First-principles data

ordered PbS0.25Se0.5Te0.25(11-20) (R3m), 6.5 Å thick film by DFT-HSE06 -> electron affinity 3.77 eV
SnZnS2, two-dimensional (2D) nanosheet by HSE12 (remark: doubtful) -> electron affinity 3.73 eV
Sn2PtSe6 (P-31m), two-dimensional (2D) nanosheet, layer number N = 1 by r²SCAN+rVV10 -> electron affinity 4.65 eV
Al2GeTe(110) (I-42d), 6.3 Å thick film by DFT-HSE06 -> electron affinity 4.79 eV
ordered Ga0.5In0.5As(110) (Pmc2_1), 3.6 Å thick film by DFT-r2SCAN -> electron affinity 3.50 eV
cubic LiI(110), 6.3 Å thick film by r²SCAN+rVV10 -> electron affinity 2.00 eV [expt.: LiI (Fm-3m): electron affinity 1.4 eV]
ordered HgS0.6Se0.4(100) (C2), 9.5 Å thick film by DFT-r2SCAN -> electron affinity 4.64 eV
V2Se3, two-dimensional (2D) nanosheet by DFT-HSE06 (remark: doubtful: the k-points may have missed a band edge, or a crossing of bands) -> electron affinity 5.14 eV